crystal  space group  case  method  remark  result  experimental value
Cd10Hg2SbSe11  R3  -  DFT (r2SCAN)  -  a-axis length 7.526 angstrom; unit-cell parameter c 43.19 angstrom  -
orthorhombic TaNb$_2$Ru$_5$  Pbam  -  DFT-PBEsol  -  formation energy per atom -0.26 eV/atom  -
cotunnite HfO$_2$  Pnma  $\mathrm{Ca_{Hf}}$ defect, site fraction 1/16  DFT (r2SCAN)  doubtful  substitutional energy 6.73 eV  -
orthorhombic CaPdAl$_2$Ge  Fmm2  -  hybrid DFT (HSE06)  -  calculated bandgap energy 0.00 eV  -
tetragonal YPd$_5$Al  P4/mmm  $\mathrm{Ag_{Pd}}$ defect (12-fold site), site fraction 1/20  MACE-MPA-0 (machine-learned potential)  -  substitutional energy 0.73 eV  -
tetragonal Hf$_4$ZrC$_2$N$_3$  I4mm  (110) surface plane, 6.8-Å-thick slab  HISS  doubtful: it includes the strain energy of another functional's geometry  γ$_{surf}$ 1.70 J m⁻²  -
MgFeF4  C2/c  -  DFT-PBEsol  -  min. optical phonon freq. at Γ (imag. as negative) 117.4 cm-1  -
hexagonal Zr$_{12}$Al$_5$InN$_6$  P$\bar{6}$2m  -  DFT-PBEsol  -  formation energy per atom -1.22 eV/atom  -
monoclinic HfTa$_3$Pt$_4$Si$_4$  Pm  -  DFT (r2SCAN)  -  mean bond length at the Hf site for 15-fold coordination 2.995 angstrom; mean bond length at the Ta site for 15-fold coordination 2.980 angstrom  -
MnB4  Pnnm  (010) surface, 10.7 Å film  hybrid DFT (HSE06)  doubtful  work function Φ 5.80 eV  -
tetragonal ZrRuAu$_2$  P4/mmm  $\mathrm{V_{Zr}}$[0] defect, calculated in a cell of 32 atoms  DFT (r2SCAN)  -  average nearest-neighbor outward relaxation at the defect site -0.045 angstrom; largest displacement of a host atom 0.080 angstrom  -
monoclinic CoTi$_2$S$_4$  C2/m  (010) surface plane, 6.6-Å-thick slab  vdW-DF3-opt1  doubtful: it includes the strain energy of another functional's geometry  γ$_{surf}$ 1.13 J m⁻²  -
tetragonal LaFeSi$_3$  I4mm  (100) surface plane, 4.1-Å-thick slab  hybrid DFT (HSE06)  -  calculated bandgap energy 0.00 eV  -
tetragonal WPt$_2$Cu  P4/mmm  (110) surface plane, 7.8-Å-thick slab  SOGGA  doubtful: it includes the strain energy of another functional's geometry  γ$_{surf}$ 2.92 J m⁻²  -
monoclinic Cs$_2$Li$_3$Br$_5$  C2/m  $\mathrm{Se_{Br}}$ defect (4-fold site), site fraction 1/15  DFT (LDA)  -  net spin magnetisation per cell 1 μ_B; maximum local spin moment 0.420 μ_B  -
monoclinic TlHfS$_2$F  P2$_1$/m  (010) surface plane, 12.7-Å-thick slab  DFT-PBEsol  -  calculated direct band gap 1.120 eV  -
monoclinic Ca$_3$Au$_9$Sn$_2$  C2/m  (010) surface plane, 10.4-Å-thick slab  DFT (r2SCAN)  -  work function Φ 4.55 eV  -
hexagonal InGaO$_3$  P6$_3$/mmc  $\mathrm{P_{Ga}}$ defect, 25% P-doped  hybrid DFT (HSE06)  doubtful  calculated largest spacing between adjacent energy levels near the Fermi level 0.575 eV  undoped InGaO3 (β-Ga2O3 type, C2/m): band gap 3.3 eV (approximate)
cubic MnNiSn  F$\bar{4}$3m  -  r2SCAN+rVV10  -  density of states N(E) averaged over approximately E$_F$ ± 0.2 eV 0.588 states/eV per atom; average Fermi velocity 5.743 10⁵ m/s; spin polarisation in the vicinity of the Fermi level -14.80 %; maximum local spin moment 3.885 μ_B  -
orthorhombic La$_5$IrGa$_2$  Pbam  (010) surface plane, 12.1-Å-thick slab  DFT (r2SCAN)  -  density of states N(E) averaged over approximately E$_F$ ± 0.2 eV 1.006 states/eV per atom  -
monoclinic ZrAl$_8$B$_{18}$  C2/c  middle pair  MS-B86bl  doubtful: it includes the strain energy of another functional's geometry  pair association energy (negative favors association) 0.288 eV  -
cubic Nb$_3$Sn  -  $\mathrm{Ni_{Sn}}$ defect, site fraction 1/8  DFT (LDA)  doubtful: it includes the strain energy of another functional's geometry  substitutional energy 1.26 eV  -
tetragonal WCoPt$_2$  I4/mmm  (100) surface plane, 3.8-Å-thick slab  HSE03  -  density of states N(E) averaged over approximately E$_F$ ± 0.2 eV 0.461 states/eV per atom; spin polarisation in the vicinity of the Fermi level -6.50 %; maximum local spin moment 2.082 μ_B  -
tetragonal TiAgAl$_2$  P4mm  $\mathrm{V_{Ag}}$[0] defect, calculated in a cell of 32 atoms  r2SCAN+D3(BJ)-ATM  -  density of states N(E) averaged over approximately E$_F$ ± 0.4 eV 0.515 states/eV per atom  -